Simulation summary

Calculations on a Ptᵢ center in monoclinic zirconia (P2₁/c) with DFT (r2SCAN) (remark: this charge state isn't settled) yield a distance between Pt and its nearest neighbor O in the +4 charge state of 1.96 Å.